SrGa2Se4 (space group #97) / r²SCAN+rVV10 / average net Bader charge per Sr atom: 1.56 e / average net Bader charge per Ga atom: 1.07 e / average net Bader charge per Se atom: -0.93 e
SnSeS (space group #31) / r²SCAN+rVV10 / average net Bader charge per Sn atom: 1.53 e / average net Bader charge per Se atom: -0.67 e / average net Bader charge per S atom: -0.86 e
CaIn2Sb (space group #119) / r²SCAN+rVV10 / average net Bader charge per Ca atom: 1.32 e / average net Bader charge per In atom: -0.18 e / average net Bader charge per Sb atom: -0.96 e
Co2IrPt3 (space group #65) / r²SCAN / average net Bader charge per Co atom: 0.62 e / average net Bader charge per Ir atom: -0.01 e / average net Bader charge per Pt atom: -0.41 e
Y2RhPt3In2 (space group P3m1) / r²SCAN / average net Bader charge per Y atom: 1.80 e / average net Bader charge per Rh atom: -0.93 e / average net Bader charge per Pt atom: -1.27 e / average net Bader charge per In atom: 0.57 e
Sc2Se (space group #164) / r²SCAN / average net Bader charge per Sc atom: 0.77 e / average net Bader charge per Se atom: -1.54 e
Mg2Zr3TiC2 (space group #156) / r²SCAN / average net Bader charge per Mg atom: 0.61 e / average net Bader charge per Zr atom: 0.99 e / average net Bader charge per Ti atom: 0.81 e / average net Bader charge per C atom: -2.49 e
Sc7SbS5 (space group #63) / r²SCAN / average net Bader charge per Sc atom: 1.48 e / average net Bader charge per Sb atom: -2.05 e / average net Bader charge per S atom: -1.66 e
Ta3ZnC2 (space group #194) / r²SCAN / average net Bader charge per Ta atom: 1.53 e / average net Bader charge per Zn atom: -0.58 e / average net Bader charge per C atom: -2.00 e
HfZr5N6 (space group #12) / r²SCAN / average net Bader charge per Hf atom: 2.14 e / average net Bader charge per Zr atom: 1.96 e / average net Bader charge per N atom: -1.99 e
AmB4O8 (space group #15) / r²SCAN / average net Bader charge per Am atom: 2.46 e / average net Bader charge per B atom: 2.44 e / average net Bader charge per O atom: -1.53 e
EuCoSiN (space group #129) / r²SCAN / average net Bader charge per Eu atom: 1.59 e / average net Bader charge per Co atom: -0.63 e / average net Bader charge per Si atom: 1.09 e / average net Bader charge per N atom: -2.04 e
BaLaAuSi3 (space group Fmmm) / r²SCAN / average net Bader charge per Ba atom: 1.23 e / average net Bader charge per La atom: 1.48 e / average net Bader charge per Au atom: -1.18 e / average net Bader charge per Si atom: -0.51 e
Ba2RhCuZn6 (space group #225) / r²SCAN / average net Bader charge per Ba atom: 1.22 e / average net Bader charge per Rh atom: -1.08 e / average net Bader charge per Cu atom: -0.63 e / average net Bader charge per Zn atom: -0.12 e
V6FeAl (space group #200) / r²SCAN / average net Bader charge per V atom: 0.29 e / average net Bader charge per Fe atom: -1.37 e / average net Bader charge per Al atom: -0.38 e
C10H4AgN2S8 (space group #58) / r²SCAN+rVV10 / average net Bader charge per Ag atom: 0.49 e / average net Bader charge per C atom: -0.08 e / average net Bader charge per N atom: -1.45 e / average net Bader charge per H atom: 0.14 e / average net Bader charge per S atom: 0.33 e
Sm-type Li / r²SCAN / average net Bader charge per Li atom: 0.83 e
ScRh8 (space group #139) / r²SCAN / average net Bader charge per Sc atom: 1.59 e / average net Bader charge per Rh atom: -0.20 e
U3Fe2Ge7 (space group #65) / r²SCAN / average net Bader charge per U atom: 1.45 e / average net Bader charge per Fe atom: -0.23 e / average net Bader charge per Ge atom: -0.55 e
Ca4SbNTe (space group #63) / r²SCAN+rVV10 / average net Bader charge per Ca atom: 1.41 e / average net Bader charge per Sb atom: -2.06 e / average net Bader charge per N atom: -2.03 e / average net Bader charge per Te atom: -1.56 e
ScRuCu2 (space group P4/mmm) / r²SCAN / average net Bader charge per Sc atom: 1.52 e / average net Bader charge per Ru atom: -0.80 e / average net Bader charge per Cu atom: -0.36 e
Sr2AgGe (space group #225) / r²SCAN / average net Bader charge per Sr atom: 1.32 e / average net Bader charge per Ag atom: -0.92 e / average net Bader charge per Ge atom: -1.73 e
CrV16O41 (space group #25) / r²SCAN+U+rVV10 / average net Bader charge per Cr atom: 2.08 e / average net Bader charge per V atom: 2.30 e / average net Bader charge per O atom: -0.95 e
Y3NiPt8 (space group #8) / r²SCAN / average net Bader charge per Y atom: 1.82 e / average net Bader charge per Ni atom: 0.16 e / average net Bader charge per Pt atom: -0.70 e
C2H7BF4N4O (space group P21/c) / r²SCAN+rVV10 / average net Bader charge per C atom: 1.95 e / average net Bader charge per H atom: 0.50 e / average net Bader charge per B atom: 2.52 e / average net Bader charge per O atom: -1.27 e / average net Bader charge per N atom: -1.31 e / average net Bader charge per F atom: -0.86 e
Sc3Ru2Si4 (space group #12) / r²SCAN / average net Bader charge per Sc atom: 1.58 e / average net Bader charge per Ru atom: -1.45 e / average net Bader charge per Si atom: -0.46 e
VRh4Zn2In (space group #123) / r²SCAN / average net Bader charge per V atom: 1.29 e / average net Bader charge per Rh atom: -0.69 e / average net Bader charge per Zn atom: 0.40 e / average net Bader charge per In atom: 0.69 e
LiCu2MnCl6 (space group #15) / r²SCAN+U / average net Bader charge per Li atom: 0.92 e / average net Bader charge per Cu atom: 0.87 e / average net Bader charge per Mn atom: 1.46 e / average net Bader charge per Cl atom: -0.69 e
Sc2Co (space group I4/mmm) / r²SCAN / average net Bader charge per Sc atom: 1.18 e / average net Bader charge per Co atom: -2.36 e
Sb2Br9 (space group #164) / r²SCAN+rVV10 / average net Bader charge per Sb atom: 1.68 e / average net Bader charge per Br atom: -0.37 e
Ba2MgZn4Ga3 (space group #115) / r²SCAN / average net Bader charge per Ba atom: 1.19 e / average net Bader charge per Mg atom: 1.34 e / average net Bader charge per Zn atom: -0.52 e / average net Bader charge per Ga atom: -0.55 e
La2Al2I (space group #194) / r²SCAN+rVV10 / average net Bader charge per La atom: 1.29 e / average net Bader charge per Al atom: -0.86 e / average net Bader charge per I atom: -0.87 e